Computed values

When the (0001) surface of MoRu3 (P63/mmc) (8.6 Å film) is calculated with r2SCAN meta-GGA, the density of electronic states g(E) within roughly 0.2 eV on either side of the Fermi level is 0.969 states/eV per atom.